| Formula | Space group | System | Theory | Remark | Strain energy E$_{s}$ [meV/atom] |
|---|---|---|---|---|---|
| ZrNbCN | R3m | +2% biaxial strain in the (0001) plane | DFT-PBEsol | doubtful | 14.74 |